Computed values

Q: What does r²SCAN+rVV10 give for orthorhombic Ca₂Si(001) on top of chalcopyrite CaGeN₂(110)?
A: The work of separation per unit area is 1.41 J/m^2, the shortest nearest-neighbour distance across the interface is 1.83 Å and the interface dipole Δ is -0.595 eV.